DFT results

rev-vdW-DF2 run on α-AuF₆O₂, at 8 GPa finished: D(E) averaged from about 0.2 eV below to about 0.2 eV above EF = 0.778 states/eV per atom